Simulation summary

monoclinic ZrO2 (P21/c), La on Zr's site next to N on O's site, charge -1, spin 1/2, on the O site with 4 Zr at a mean 2.21 Å, about C1 symmetry
functional: hybrid DFT (HSE06)
remark: this charge is never the stable one
total net spin on lanthanum atoms: 0.05 electrons
total net spin on nitrogen atoms: 0.82 electrons
total net spin on oxygen atoms: 0.14 electrons
total net spin on zirconium atoms: -0.01 electrons

hexagonal lanthanum(III) oxide, Ni$_\text{La}$, charge 0, spin 3/2, about C3v symmetry
functional: DD-PBE0 on HSE06 geometries
total net spin on lanthanum atoms: 0.02 electrons
total net spin on nickel atoms: 2.06 electrons
total net spin on oxygen atoms: 0.92 electrons